Calculated properties

- LuMgPdPt in F-43m: r2SCAN, from the optical spectrum plasma energy of the free electrons 6.46 eV
- cubic Th<sub>3</sub>Pt<sub>4</sub> in I-43d: r²SCAN density 14.82 g/cm³, energy above competing phases 34 meV/atom, cohesive energy 7.07 eV/atom, states at Fermi level 0.50 per eV per atom
- rhombohedral KAsBr<sub>6</sub> in R-3: r2SCAN+rVV10 density 4.13 g/cm³, energy above competing phases 110 meV/atom, cohesive energy 2.26 eV/atom
- scheelite SrWO<sub>4</sub> in I4<sub>1</sub>/a: a calculation of effective masses (r2SCAN on HSE06's structure, without spin-orbit coupling) hole mass in the lightest direction 2.78 mₑ, hole mass in the heaviest direction 11.17 mₑ, holes' distance to the next band at their edge 0.00 eV, electrons' least distance to the next band, among the states near their edge 0.01 eV, holes' least distance to the next band, among the states near their edge 0.00 eV
- monoclinic CaThNb<sub>2</sub>O<sub>8</sub> in C2: r²SCAN net moment 0.0 μB per atom
- monoclinic KB<sub>2</sub>PO<sub>6</sub> in Cc, gap: HSE06, wavelength: 250, thickness: 500: r2SCAN+rVV10 with independent particles and HSE06's gap, at long wavelengths long-wave refractive index by independent particles 1.50, long-wave birefringence by independent particles 0.036
- orthorhombic BiAuO<sub>2</sub> in Cmcm: r²SCAN density 10.26 g/cm³, energy above competing phases 259 meV/atom, cohesive energy 3.45 eV/atom
- monoclinic LaHgI<sub>5</sub> in Pm: r2SCAN+rVV10 net moment 0.0 μB per atom